Calculated properties

sublimation 1/2 Sn2(OiPr)2Cl2(s) → SnC3ClH7O(g), molecular crystal, SG P21/c, 2 f.u./primitive cell by rev-vdW-DF2 (remark: this method missed its lab check on differences between like compounds; the molecule's bonding changes as it leaves the crystal; this functional's sublimation energies depend on the pseudopotentials) → static sublimation energy without vibrational contributions 148.9 kJ mol⁻¹, subl. enthalpy (298 K) 143.9 kJ mol⁻¹
one added water molecule (whole or as two hydroxyls) in amorphous Ga-Zn oxide (Ga:Zn = 5:1), at a site beside a void where it rests at charge 0 as two hydroxyls, with O bonded to Ga at 1.97 Å, Ga at 2.08 Å, Ga at 2.11 Å, and O bonded to Ga at 1.86 Å, Ga at 2.15 Å, Fermi level at the conduction band minimum, against water vapour by DD-PBE0 (remark: a learned potential made the glass; not checked against measurements, and a related check on crystals missed; without dispersion; one site in one model) → energy of formation for charge state 0 -0.19 eV
non-crystalline Zr$_2$Al$_2$O$_7$, reaction Al-O + NH3 → Al-NH2 + H-O of one molecule with one Al-O bond, for one 1.85 Å Al–O bond chosen for a low-energy transition state, attacked Al bonded to 5 O, leaving O bonded to 1 Al and 3 Zr at 91°, 101° and 110° to that bond by r2SCAN on r2SCAN+rVV10 geometries (remark: barely checked against measurements; a learned potential made the glass; other bonds change too; probably about 0.2 eV too low, to judge by coupled cluster on molecules; the search is unsure in glasses with a metal; the attacked bond doesn't fully break) → TS energy (relative to the isolated molecule and bare glass) 1.39 eV, transition-state energy above the molecule's lowest state beside the bond 1.37 eV
an isolated pair of neutral Te and Pb atoms, lowest electronic state found, the interaction energy over the bare nuclei's repulsion by scalar-relativistic r2SCAN (remark: not checked against measurements; lacks spin-orbit coupling, which matters here) → φ(r = 1.2 Å) 0.00302, φ(r = 1.3 Å) 0.00214, φ(r = 1.4 Å) 0.00151, φ(r = 1.5 Å) 0.00106, φ(r = 1.6 Å) 0.000733, φ(r = 1.8 Å) 0.000306
amorphous InGaZnO$_4$ (a-InGaZnO$_4$), O atom (bonded to 1 In, 1 Ga and 1 Zn; 2.70 Å from the defect) at an O vacancy holding one H (charge +1; as H on metal; the missing O was bonded to 1 In, 2 Ga and 1 Zn; nearest metals Ga at 1.8 Å, Zn at 2.1 Å, In at 2.3 Å, Ga at 2.3 Å and Ga at 3.4 Å) by r2SCAN meta-GGA (remark: not checked against measurements; a learned potential made the glass; without the cell's charged background, about 0.2 eV higher per unit of positive charge; with the core hole its sign may differ) → initial-state ΔBE(O 1s) vs. the O mean in the defect-free film -0.26 eV, defect-induced initial-state shift in the O 1s binding energy of the same atom -0.12 eV
AlTi (P4/mmm), N trapped at a vacancy of Ti, N coordinated by 2 Al and 3 Ti, vacancy formation energy included, N referenced to N$_2$ gas and removed Ti to elemental Ti by PBEsol on rescaled r2SCAN geometries (remark: not checked against measurements; run without spin, though r2SCAN would give the crystal moments; a site further from the vacancy may bind it more) → heat of solution without zero-point correction -0.46 eV, solution energy including r2SCAN zero-point energy -0.44 eV
bare Cu(111), reaction benzaldehyde → C7H5O* + H* (by C-H scission), 0.88 nm² cell, gas at 10 Pa by transition-state theory on rev-vdW-DF2//r2SCAN+rVV10 (remark: this method missed its lab check on sticking probabilities; assumes that the H is carried off) → log10 of the net rate per site in s⁻¹ at 150 °C, ignoring competing reactions -2.9, log10 of the net rate per site in s⁻¹ at 250 °C, ignoring competing reactions -2.3, log10 of the net rate per site in s⁻¹ at 350 °C, ignoring competing reactions -1.9, log10 of the net rate per site in s⁻¹ at 450 °C, ignoring competing reactions -1.5
α-CaF$_2$, interstitial As diffusion, path: the lowest for long-range travel within one plane, charge -1 by DFT (PBEsol) (remark: not checked against measurements) → migration barrier 0.15 eV
m-HfO$_2$, Sr substituting for Hf (Sr$_{Hf}$), total magnetic moment 1 μB for q = -1 and 0 μB for q = -2 by r2SCAN meta-GGA (remark: one charge is never the lowest (negative U); from an extrapolated curve; such values missed their lab check) → lattice relaxation energy in charge state -1, starting from the relaxed structure of charge state -2 0.92 eV, Huang–Rhys S of the final charge state -1 after a vertical transition at the geometry of charge state -2 30
Si(001) 2×1 surface without co-adsorbates, reaction Cl* + H* → HCl(g) (recombinative desorption) at the two atoms of one dimer (Si-Cl and Sn-H), surface cell area 2.36 nm² by RPBE//r2SCAN+rVV10 (remark: not checked against measurements) → reaction energy ΔE$_r$ to the isolated products 1.44 eV, reaction energy with products still adsorbed 1.45 eV, energy cost of desorbing the gaseous product from the surface -0.01 eV
ordered Hf$_{0.5}$Zr$_{0.5}$O$_2$ (Pc), Y-vacancy pair (Y$_{Hf}$–V$_{O}$), polar orthorhombic phase, Hf and Zr in alternate (001) planes, charge +1, on the O site with 2 Hf at 2.04 to 2.13 Å and 1 Zr at 2.17 Å, atom: Y with 7 O at 2.18 to 2.89 Å, part of the defect by PBEsol ΔSCF on r2SCAN geometries (remark: such values missed their lab check, which had only other elements) → Y 3d binding energy minus that of yttrium substituting for hafnium in charge state -1 0.75 eV
Ni in place of one Si atom 2.7 Å below the Si-terminated IrSi(011) surface, axes b < a < c by RPBE on rescaled rev-vdW-DF2 geometries (remark: the same calculation in rev-vdW-DF2 missed its lab check on pure metals) → Ni-for-Si replacement energy (reference states: ferromagnetic solid for Ni, elemental solid for Si) 2.72 eV, E$_{seg}$ (vs. equivalent site 4.5 Å deep, negative when this site is preferred) 0.04 eV
β-Si3N4(10-10) with 4.5 NH2 and 4.5 NH per nm², etch step (*N)3Si(NH2) + HF(g) → (*N)2SiF(NH2) + *NH (HF breaking the Si-N back bond, with a neighbouring group of the surface as the proton's relay), 1.32 nm² cell by r2SCAN+rVV10 (remark: charges from the smooth valence density) → Bader charge summed over all atoms from the incoming gas in the adsorbed-product configuration -0.44 e
amorphous Al2O3 with 7.2 OH per nm², reaction OH* + triazole → C2H2N3* + H2O (triazole = 1,2,4-triazole), 1.11 nm² cell, gas at 10 Pa by transition-state theory on optB88-vdW//r2SCAN+rVV10 (remark: r2SCAN+rVV10 missed its lab check on sticking probabilities; a lower path may exist; includes a surface proton's move; one patch of a glass that a learned potential made; other bonds change too; the slab has a lower form) → log10 of the net rate per site in s⁻¹ at 150 °C, ignoring competing reactions -4.3, log10 of the net rate per site in s⁻¹ at 250 °C, ignoring competing reactions -0.5, log10 of the net rate per site in s⁻¹ at 350 °C, ignoring competing reactions 0.2, log10 of the net rate per site in s⁻¹ at 450 °C, ignoring competing reactions 0.2
extra Ru atom in PSG with P:Si = 1:8, q = +2, midgap Fermi level, mean over the most stable site in each supercell by DD-PBE0 on r2SCAN geometries (remark: not checked against measurements; the glass is a bond-switching model) → E$_{sol}$ vs. isolated Ru atom -1.62 eV
Al$_3$Zr (I4/mmm), interstitial Zr (Zr$_{i}$), D0_23 structure by PBEsol + transition-state theory with r2SCAN vibrations (remark: the same calculation in r2SCAN missed its lab check on diffusion in compounds; its lowest form is Zr on Al's site plus Al interstitial; a lower path may exist) → log10(D$_{defect}$,c / cm² s⁻¹) at 300 °C -35.0